Calculated properties

gaseous Co(CO)2(NO)(NCMe), name: (acetonitrile)dicarbonyl(nitrosyl)cobalt
functional: binary-encounter-Bethe (BEB) theory on Hartree-Fock orbitals with an ωB97M-V threshold
remark: not checked against measurements; its ionization threshold is unsure; spin-contaminated
Maxwellian-averaged ionization rate coefficient at an electron temperature of 2 eV: 6.7e-16 m³/s
Maxwellian-averaged ionization rate coefficient at an electron temperature of 3 eV: 3.5e-15 m³/s
Maxwellian-averaged ionization rate coefficient at an electron temperature of 5 eV: 1.8e-14 m³/s

gaseous AlMe2(NSi2H6), name: (disilylamido)dimethylaluminium
functional: binary-encounter-Bethe (BEB) theory on G0W0 levels//ωB97X-D3(BJ)
remark: not checked against measurements
Maxwellian-averaged ionization rate coefficient at an electron temperature of 2 eV: 4.5e-16 m³/s
Maxwellian-averaged ionization rate coefficient at an electron temperature of 3 eV: 4.1e-15 m³/s
Maxwellian-averaged ionization rate coefficient at an electron temperature of 5 eV: 2.9e-14 m³/s
Maxwellian-averaged ionization rate coefficient at an electron temperature of 10 eV: 1.5e-13 m³/s

gaseous WOF4(NHMe2), name: (dimethylamine)tetrafluorooxotungsten
functional: binary-encounter-Bethe (BEB) theory on G0W0 levels//ωB97X-D3(BJ)
remark: not checked against measurements
Maxwellian-averaged ionization rate coefficient at an electron temperature of 2 eV: 1e-16 m³/s
Maxwellian-averaged ionization rate coefficient at an electron temperature of 3 eV: 1.4e-15 m³/s
Maxwellian-averaged ionization rate coefficient at an electron temperature of 5 eV: 1.3e-14 m³/s
Maxwellian-averaged ionization rate coefficient at an electron temperature of 10 eV: 9.1e-14 m³/s

gaseous SnCl3(OMe), name: trichloro(methoxo)tin
functional: binary-encounter-Bethe (BEB) theory on G0W0 levels//ωB97X-D3(BJ)
remark: not checked against measurements
Maxwellian-averaged ionization rate coefficient at an electron temperature of 2 eV: 2.5e-16 m³/s
Maxwellian-averaged ionization rate coefficient at an electron temperature of 3 eV: 2.7e-15 m³/s
Maxwellian-averaged ionization rate coefficient at an electron temperature of 5 eV: 2.1e-14 m³/s
Maxwellian-averaged ionization rate coefficient at an electron temperature of 10 eV: 1.2e-13 m³/s

gaseous AlHF, name: fluorohydridoaluminium
functional: binary-encounter-Bethe (BEB) theory on G0W0 levels//ωB97X-D3(BJ)
remark: not checked against measurements
Maxwellian-averaged ionization rate coefficient at an electron temperature of 2 eV: 2.2e-16 m³/s
Maxwellian-averaged ionization rate coefficient at an electron temperature of 3 eV: 1.4e-15 m³/s
Maxwellian-averaged ionization rate coefficient at an electron temperature of 5 eV: 7.8e-15 m³/s
Maxwellian-averaged ionization rate coefficient at an electron temperature of 10 eV: 3.6e-14 m³/s

gaseous HfClBr2, name: dibromochlorohafnium
functional: binary-encounter-Bethe (BEB) theory on G0W0 levels//ωB97X-D3(BJ)
remark: not checked against measurements
Maxwellian-averaged ionization rate coefficient at an electron temperature of 2 eV: 6.1e-16 m³/s
Maxwellian-averaged ionization rate coefficient at an electron temperature of 3 eV: 4.6e-15 m³/s
Maxwellian-averaged ionization rate coefficient at an electron temperature of 5 eV: 2.8e-14 m³/s
Maxwellian-averaged ionization rate coefficient at an electron temperature of 10 eV: 1.3e-13 m³/s

gaseous SeO2F, name: fluorodioxoselenium
functional: binary-encounter-Bethe (BEB) theory on G0W0 levels//ωB97X-D3(BJ)
remark: not checked against measurements
Maxwellian-averaged ionization rate coefficient at an electron temperature of 2 eV: 4.7e-17 m³/s
Maxwellian-averaged ionization rate coefficient at an electron temperature of 3 eV: 6e-16 m³/s
Maxwellian-averaged ionization rate coefficient at an electron temperature of 5 eV: 5.4e-15 m³/s
Maxwellian-averaged ionization rate coefficient at an electron temperature of 10 eV: 3.7e-14 m³/s

gaseous CrCpF, name: (cyclopentadienyl)fluorochromium
functional: binary-encounter-Bethe (BEB) theory on Hartree-Fock orbitals with an ωB97M-V threshold
remark: not checked against measurements
Maxwellian-averaged ionization rate coefficient at an electron temperature of 2 eV: 5.6e-16 m³/s
Maxwellian-averaged ionization rate coefficient at an electron temperature of 3 eV: 3.4e-15 m³/s
Maxwellian-averaged ionization rate coefficient at an electron temperature of 5 eV: 1.9e-14 m³/s
Maxwellian-averaged ionization rate coefficient at an electron temperature of 10 eV: 9.4e-14 m³/s